With r²SCAN, we obtain for an O atom (bonded to 3 Ga; 3.14 Å from the defect) at an O vacancy with two H 2.7 and 4.2 Å away (charge +2; as one H on metal and a hydroxyl; the missing O was bonded to 3 Ga; the metals nearest to the vacant site are Ga at 2.0 Å, Ga at 2.1 Å, Ga at 2.4 Å, Ga at 2.8 Å and Ga at 3.4 Å) in amorphous Ga-Zn mixed oxide with a molar Ga-to-Zn ratio of 5:1 (remark: such values missed their lab check; a learned potential made the glass) a C_Q(¹⁷O) of 4.39 MHz and a quadrupole asymmetry parameter η of 0.59.
Calculations on an O atom (bonded to 1 In, 1 Ga and 1 Zn; 3.15 Å from the defect) at an O vacancy holding two H (charge +2; as one H on metal and a hydroxyl; the missing O was bonded to 2 In, 1 Ga and 1 Zn; nearest metals Zn at 2.0 Å, In at 2.2 Å, In at 2.3 Å, Ga at 2.5 Å and In at 3.4 Å) in amorphous 1:2:1 indium-gallium-zinc oxide with HSE06 on r²SCAN geometries (remark: such values missed their lab check; a learned potential made the glass) yield a C_Q(¹⁷O) of 3.98 MHz.
Calculations on an O atom (bonded to 2 In and 2 Zn; 2.61 Å from the defect) at an O vacancy with one H 2.4 Å away (charge -1; as H on metal; the missing O was bonded to 3 In and 1 Ga; the metals nearest to the vacant site are Ga at 1.4 Å, In at 1.9 Å, In at 2.1 Å, In at 2.5 Å and Ga at 3.4 Å) in amorphous InGaZnO4 with HSE06 on r²SCAN geometries (remark: such values missed their lab check; a learned potential made the glass; it may ionize in a larger cell; metals trap two of the electrons, and in HSE06 such forms are almost never as stable as charge +1) yield a C_Q(¹⁷O) of 4.19 MHz.
With LAK on r²SCAN geometries, we obtain for an O atom (bonded to 1 Ga and 2 Zn; to 2 Ga and 1 Zn without the defect; 3.01 Å from the defect) at interstitial H (charge -1; as a hydroxyl; nearest metals Zn at 2.4 Å, Zn at 2.4 Å, Zn at 2.5 Å, Zn at 2.6 Å and Ga at 2.7 Å) in amorphous Ga-Zn mixed oxide with a molar Ga-to-Zn ratio of 1:1 (remark: such values missed their lab check; a learned potential made the glass; metals trap two of the electrons; includes a lasting rearrangement of the glass) a C_Q(¹⁷O) of -2.88 MHz.
Calculations on an O atom (bonded to 3 Ga at 1.84 to 1.88 Å) (the higher in coupling of 2 such) in amorphous In-Ga mixed oxide with a molar In-to-Ga ratio of 1:5 (non-defective cell, melt-quench realization 6) with HSE06 on r²SCAN geometries (remark: such values missed their lab check; a learned potential made the glass) yield a C_Q(¹⁷O) of 6.34 MHz.
Calculations on an O atom (bonded to 1 In and 2 Ga at 1.87 to 2.07 Å) in amorphous 3:2:1 indium-gallium-zinc oxide (non-defective cell, melt-quench realization 3) with HSE06 on r²SCAN geometries (remark: such values missed their lab check; a learned potential made the glass; the sign means little, as η is near 1) yield a C_Q(¹⁷O) of -4.89 MHz.
Calculations on an O atom (bonded to 3 Ga and 1 Zn; to 3 Ga without the defect; 2.62 Å from the defect) at interstitial H (charge -1; as H on metal; nearest metals Ga at 1.6 Å, Zn at 2.7 Å, Ga at 3.1 Å, Ga at 3.2 Å and Zn at 3.3 Å) in amorphous 1:4:1 indium-gallium-zinc oxide with HSE06 on r²SCAN geometries (remark: such values missed their lab check; a learned potential made the glass; usually not the lowest form at this charge) yield a C_Q(¹⁷O) of -3.32 MHz.
Calculations on an O atom (bonded to 4 In; 3.41 Å from the defect) (the lower in coupling of 2 such) at an O vacancy (charge +2; the missing O was bonded to 2 In and 1 Zn; nearest metals Zn at 2.2 Å, In at 2.3 Å, In at 2.9 Å, Ga at 3.0 Å and In at 3.6 Å) in amorphous 10:1:1 indium-gallium-zinc oxide with LAK on r²SCAN geometries (remark: such values missed their lab check; a learned potential made the glass) yield a C_Q(¹⁷O) of 0.90 MHz.
With HSE06 on r²SCAN geometries, we obtain for an O atom (bonded to 2 In and 1 Zn at 1.89 to 2.20 Å) in amorphous In-Ga-Zn oxide (In:Ga:Zn = 2:3:1) (defect-free, quenched sample 3) (remark: such values missed their lab check; a learned potential made the glass) a C_Q(¹⁷O) of 7.09 MHz.
With LAK on r²SCAN geometries, we obtain for an O atom (bonded to 1 In, 1 Ga and 1 Zn; 3.98 Å from the defect) at an O vacancy holding one H (charge -1; as H on metal; the missing O was bonded to 1 In and 2 Zn; nearest metals Zn at 1.2 Å, In at 1.8 Å, Zn at 2.0 Å, Zn at 3.2 Å and Zn at 3.3 Å) in amorphous 2:1:3 indium-gallium-zinc oxide (remark: such values missed their lab check; a learned potential made the glass; it may ionize in a larger cell; metals trap two of the electrons, and in HSE06 such forms are almost never as stable as charge +1) a C_Q(¹⁷O) of 4.88 MHz.
With r²SCAN, we obtain for an O atom (bonded to 3 Ga; 3.23 Å from the defect) at interstitial H (charge -1; as H on metal; nearest metals Ga at 1.6 Å, Ga at 1.9 Å, Ga at 2.9 Å, Ga at 3.0 Å and Ga at 3.4 Å) in amorphous Ga2O3 (remark: such values missed their lab check; a learned potential made the glass; usually not the lowest form at this charge; includes a lasting rearrangement of the glass) a C_Q(¹⁷O) of 4.21 MHz and a quadrupole asymmetry parameter η of 0.66.
With LAK on r²SCAN geometries, we obtain for an O atom (bonded to 1 In and 2 Ga; 2.71 Å from the defect) at an O vacancy holding one H (charge +1; as H on metal; the missing O was bonded to 1 In and 2 Ga; nearest metals In at 1.6 Å, Ga at 1.9 Å, Ga at 3.2 Å, In at 3.2 Å and Ga at 3.3 Å) in amorphous In-Ga mixed oxide with a molar In-to-Ga ratio of 2:1 (remark: such values missed their lab check; a learned potential made the glass; includes a lasting rearrangement of the glass) a C_Q(¹⁷O) of 4.90 MHz.
Calculations on an O atom (bonded to 3 In and 1 Ga; 3.28 Å from the defect) at interstitial H (charge +1; as a hydroxyl; nearest metals Ga at 2.3 Å, In at 2.6 Å, In at 2.6 Å, Ga at 2.7 Å and Ga at 2.7 Å) in amorphous In-Ga mixed oxide with a molar In-to-Ga ratio of 1:2 with HSE06 on r²SCAN geometries (remark: such values missed their lab check; a learned potential made the glass) yield a C_Q(¹⁷O) of -2.52 MHz.
Calculations on an O atom (bonded to 1 Ga and 3 Zn; 3.57 Å from the defect) at interstitial H (charge +1; as a hydroxyl; nearest metals Zn at 2.6 Å, Zn at 2.6 Å, Zn at 2.7 Å, Zn at 3.1 Å and Ga at 3.4 Å) in amorphous Ga-Zn mixed oxide with a molar Ga-to-Zn ratio of 1:5 with LAK on r²SCAN geometries (remark: such values missed their lab check; a learned potential made the glass; includes a lasting rearrangement of the glass) yield a C_Q(¹⁷O) of 2.22 MHz.
With r²SCAN, we obtain for an O atom (bonded to 3 In at 2.07 to 2.09 Å) in amorphous In-Ga mixed oxide with a molar In-to-Ga ratio of 1:1 (non-defective cell, melt-quench realization 8) (remark: such values missed their lab check; a learned potential made the glass) a C_Q(¹⁷O) of 5.27 MHz and a quadrupole asymmetry parameter η of 0.34.
With LAK on r²SCAN geometries, we obtain for an O atom (bonded to 3 In and 1 Zn; 3.57 Å from the defect) at an O vacancy holding one H (charge +1; as H on metal; the missing O was bonded to 2 In and 1 Ga; nearest metals Ga at 1.7 Å, In at 2.4 Å, In at 2.6 Å, In at 3.3 Å and In at 3.6 Å) in amorphous 4:1:1 indium-gallium-zinc oxide (remark: such values missed their lab check; a learned potential made the glass) a C_Q(¹⁷O) of -0.75 MHz.
Calculations on an O atom (bonded to 3 Ga at 1.81 to 2.03 Å) in amorphous Ga-Zn oxide (Ga:Zn = 1:2) (defect-free, quenched sample 5) with HSE06 on r²SCAN geometries (remark: such values missed their lab check; a learned potential made the glass; the sign means little, as η is near 1) yield a C_Q(¹⁷O) of 4.21 MHz.
With HSE06 on r²SCAN geometries, we obtain for an O atom (bonded to 2 In and 2 Zn; 2.97 Å from the defect) at an O vacancy holding one H (charge +1; as H on metal; the missing O was bonded to 2 In and 2 Zn; nearest metals Zn at 2.0 Å, In at 2.1 Å, Zn at 2.1 Å, In at 2.5 Å and Zn at 2.9 Å) in amorphous In-Zn mixed oxide with a molar In-to-Zn ratio of 1:2 (remark: such values missed their lab check; a learned potential made the glass) a C_Q(¹⁷O) of -2.43 MHz.
Calculations on an O atom (bonded to 4 Zn; 3.10 Å from the defect) at an O vacancy holding two H (charge +2; as one H on metal and a hydroxyl; the missing O was bonded to 4 Zn; nearest metals Zn at 1.7 Å, Zn at 2.0 Å, Zn at 2.2 Å, Zn at 2.6 Å and In at 3.1 Å) in amorphous In-Zn mixed oxide with a molar In-to-Zn ratio of 1:5 with r²SCAN (remark: such values missed their lab check; a learned potential made the glass; includes a lasting rearrangement of the glass) yield a C_Q(¹⁷O) of 3.18 MHz and a quadrupole asymmetry parameter η of 0.62.
With LAK on r²SCAN geometries, we obtain for an O atom (bonded to 4 In; 2.91 Å from the defect) at an O vacancy with one H 2.1 Å away (charge -1; as H on metal; the missing O was bonded to 3 In; the metals nearest to the vacant site are In at 1.6 Å, In at 1.8 Å, In at 2.1 Å, In at 3.6 Å and In at 3.8 Å) in amorphous In2O3 (remark: such values missed their lab check; a learned potential made the glass; it may ionize in a larger cell; metals trap two of the electrons, and in HSE06 such forms are almost never as stable as charge +1) a C_Q(¹⁷O) of 2.46 MHz.
With HSE06 on r²SCAN geometries, we obtain for an O atom (bonded to 3 In and 1 Zn; 3.20 Å from the defect) at an O vacancy with one H 3.1 Å away (charge -1; as H on metal; the missing O was bonded to 3 In; the metals nearest to the vacant site are In at 1.5 Å, In at 2.1 Å, In at 2.4 Å, Zn at 2.4 Å and In at 3.6 Å) in amorphous In-Zn mixed oxide with a molar In-to-Zn ratio of 2:1 (remark: such values missed their lab check; a learned potential made the glass; it may ionize in a larger cell; metals trap two of the electrons, and in HSE06 such forms are almost never as stable as charge +1; includes a lasting rearrangement of the glass) a C_Q(¹⁷O) of -3.56 MHz.
With r²SCAN, we obtain for an O atom (bonded to 2 Ga and 2 Zn; 3.22 Å from the defect) at an O vacancy holding one H (charge +1; as H on metal; the missing O was bonded to 2 In and 1 Zn; nearest metals In at 2.1 Å, Zn at 2.5 Å, Zn at 2.6 Å, In at 2.7 Å and Zn at 3.2 Å) in amorphous 2:1:2 indium-gallium-zinc oxide (remark: such values missed their lab check; a learned potential made the glass) a C_Q(¹⁷O) of 1.74 MHz and a quadrupole asymmetry parameter η of 0.26.
Calculations on an O atom (neighbours Ga at 1.84 Å (which has 4 O), Zn at 1.87 Å (4 O), Ga at 1.95 Å (3 O); 3.39 Å from the defect) at an O vacancy holding one H (charge -1; as H on metal; the missing O was bonded to 1 Ga and 3 Zn; nearest metals Zn at 1.9 Å, Zn at 2.0 Å, Ga at 2.1 Å, Zn at 2.7 Å and Ga at 2.8 Å) in amorphous 1:3:6 indium-gallium-zinc oxide with LAK on r²SCAN geometries (remark: such values missed their lab check; a learned potential made the glass; metals trap two of the electrons, and in HSE06 such forms are almost never as stable as charge +1) yield a C_Q(¹⁷O) of 4.52 MHz and a quadrupole asymmetry parameter η of 0.41.
With HSE06 on r²SCAN geometries, we obtain for an O atom (bonded to 3 Ga at 1.94 to 1.99 Å) in amorphous Ga-Zn mixed oxide with a molar Ga-to-Zn ratio of 2:1 (non-defective cell, melt-quench realization 3) (remark: such values missed their lab check; a learned potential made the glass) a C_Q(¹⁷O) of 3.44 MHz.